Simulation summary

We ran HSE06@PBE on tetragonal ClFLi₂(110) (space group P4/mmm) (4.8 Å thin film) (remark: doubtful: the cells may differ in a second way, such as a distortion that only some of them made, so their differences needn't come from the stated change) and found that its ionization potential is 8.91 eV.
When monoclinic ordered Zr₀.₅Ti₀.₅O₂(001) (space group P2/c) (10.2 Å thin film) is calculated with PBE+U, the ionization potential is 5.88 eV.
As measured, In2O3 (Ia-3) has an ionisation energy of 8.15 eV. We ran GGA-PBE on corundum-type In₂O₃(0001) (space group R-3c) (9.8 Å thin film) and found that its ionization potential is 6.42 eV.
We ran GGA-PBE on rhombohedral AuF₆Li(10-10) (space group R-3) (4.3 Å thin film) and found that its ionization potential is 7.41 eV.
We ran GGA-PBE on 4H-CSi(10-10) (space group P6₃mc) (8.0 Å film with H-terminated surfaces) and found that its ionization potential is 5.03 eV.
We ran PBEsol+D3 on a nanosheet of rhombohedral ordered GaTe₀.₅Se₀.₅ (space group R3m) (N = 3 layers) (remark: doubtful) and found that its ionization potential is 4.47 eV.
Experimentally, the (110) surface of GaAs (F-43m) has an ionisation energy of 5.4 eV (single crystal, (110) face, cleaved surface, photoelectric yield spectra). When the (110) surface of zinc-blende GaAs (space group F-43m) (12.2 Å film) is calculated with HSE06@PBE, the ionization potential is 5.26 eV.
When tetragonal BaCdFP(100) (space group P4/nmm) (10.9 Å thin film) is calculated with GGA-PBE, the ionization potential is 3.71 eV.
We ran GGA-PBEsol on trigonal ordered Mg₀.₅Zn₀.₅O(11-20) (space group P3m1) (4.9 Å thin film) and found that its ionization potential is 5.74 eV.
When a sheet of Bi2OS2 is calculated with PBE0@PBE, the ionization potential is 5.71 eV.
When a nanosheet of monoclinic BiSbSnTe₄ (space group C2/m) (number of layers: 1) is calculated with GGA-PBE, the ionization potential is 5.00 eV.
We ran LDA on a nanosheet of orthorhombic ordered W₀.₅Mo₀.₅S₂ (space group Pmma) (number of layers: 1) and found that its ionization potential is 6.06 eV.
We ran HSE06@PBE on orthorhombic HfS₄Sn(110) (space group Imma) (10.2 Å thin film) and found that its ionization potential is 6.83 eV.
We ran GGA-PBEsol on a thin film exposing the (010) face of ordered Sr₀.₅Ca₀.₅H₂ (thickness ≈ 14 Å, indices referred to the ordered cell, Cl substituted for the outermost H) and found that its ionization potential is 5.43 eV.
We ran PBE+D3 on a sheet of BiSbS2I2 (space group Pmn21) (1 layer) and found that its ionization potential is 5.70 eV.
When trigonal ordered Cd₀.₅Hg₀.₅BeS₂(11-20) (space group P3m1) (5.6 Å thin film) is calculated with GGA-PBEsol, the ionization potential is 6.01 eV.
When a sheet of SnP2S6 (space group R3) (2 layers) is calculated with HSE06@PBE, the ionization potential is 6.86 eV.
When trigonal Al₂O₃(0001) (space group P3₁21) (5.5 Å thin film) is calculated with LDA, the ionization potential is 7.16 eV.
We ran GGA-PBEsol on orthorhombic ordered Hf₀.₅Zr₀.₅O₂(010) (space group Pmmn) (5.4 Å thin film) and found that its ionization potential is 4.92 eV.
We ran LDA on a nanosheet of trigonal HfSSe (space group P3m1) (N = 2 layers) and found that its ionization potential is 5.86 eV.
We ran GGA-PBEsol on a nanosheet of Sb₂Se₃ and found that its ionization potential is 5.25 eV.
When a nanosheet of trigonal CaClF (space group P3m1) (number of layers: 1) is calculated with rVV10 (remark: doubtful), the ionization potential is 6.21 eV.
When orthorhombic ordered GaP₀.₄As₀.₆(100) (space group Imm2) (3.9 Å thin film) is calculated with r²SCAN, the ionization potential is 5.61 eV.
We ran GGA-PBE on trigonal As₂CaCd₂(11-20) (space group P-3m1) (8.9 Å thin film) and found that its ionization potential is 4.26 eV.
When a sheet of Cu2ReBr6 (space group R-3) (1 layer) is calculated with rev-vdW-DF2, the ionization potential is 5.76 eV.
We ran HSE03 on a sheet of I-Cu2WS4 (space group I-42m) (4 layers) and found that its ionization potential is 6.30 eV.
When monoclinic ordered Cd₀.₂₅Hg₀.₅Zn₀.₂₅S(010) (space group Cm) (6.2 Å thin film) is calculated with PBE+D4, the ionization potential is 5.82 eV.
We ran AM05 on the (11-20) surface of TiSi3C4 (space group P3m1) (6.3 Å film) and found that its ionization potential is 4.68 eV.
When cubic H₃La(110) (space group Fm-3m) (5.8 Å thin film) is calculated with GGA-PBE, the ionization potential is 2.51 eV.
When a nanosheet of Al₂GaSSe₂ is calculated with GGA-PBE, the ionization potential is 5.92 eV.
When monoclinic ClNOs₂P₂(010) (space group Pc) (5.6 Å thin film) is calculated with GGA-PBE, the ionization potential is 4.70 eV.
We ran PBE+D3(BJ) on a nanosheet of monoclinic BiSbTe₃ (space group Cm) (N = 2 layers) and found that its ionization potential is 4.78 eV.